With r2SCAN+rVV10, we obtain for La4N2Te3 (No. 62) (for T = 600 K) an intragranular κ_lat along the a axis (grain size 100 nm) of 0.58 W m-1 K-1, a κL along b in a single 100 nm grain of 1.1 W m-1 K-1 and a c-axis lattice thermal conductivity of a single 100 nm grain of 0.63 W m-1 K-1.
Calculations on Bi4SiSe7 (No. 164) with r2SCAN + SOC (remark: The undoped crystal's own electrons and holes change the coefficient by 10 μV/K or more up to 10¹⁹ per cm³ at 300 K, up to 10²⁰ at 600 K and up to 10²¹ at 900 K, and the second set's often at heavier doping and lower temperature too. Those values, of which some even have their sign reversed, hang on the gap, and on giving electrons and holes the same relaxation time. r2SCAN usually makes a gap too narrow. HSE06 gives these bands a gap of 0.22 eV) yield a number density of carriers of each sign without doping at 300 K of 1.1e+18 cm^-3, a number density of carriers of each sign without doping at 600 K of 1.4e+19 cm^-3 and a number density of carriers of each sign without doping at 900 K of 4.6e+19 cm^-3.
Calculations on Hf2TiS6 (No. 12) with r2SCAN+rVV10 yield a phonon free energy Fph(50 K) of 40 meV atom⁻¹, a phonon free energy Fph(100 K) of 37 meV atom⁻¹, a phonon free energy Fph(200 K) of 22 meV atom⁻¹, a phonon free energy Fph(298 K) of -3 meV atom⁻¹, a phonon free energy Fph(600 K) of -122 meV atom⁻¹ and a phonon free energy Fph(1000 K) of -337 meV atom⁻¹.
Calculations on copper(II) selenate (CuSeO4) (No. 11) with r2SCAN yield an RMS atomic displacement (Cu, a axis, 298 K) of 0.082 Å, an rms displacement of Cu along the b axis at 298 K of 0.090 Å, an rms vibrational amplitude of copper in the c direction at 298 K of 0.104 Å, an RMS atomic displacement (Se, a axis, 298 K) of 0.071 Å, an rms displacement of Se along the b axis at 298 K of 0.086 Å and an rms vibrational amplitude of selenium in the c direction at 298 K of 0.081 Å.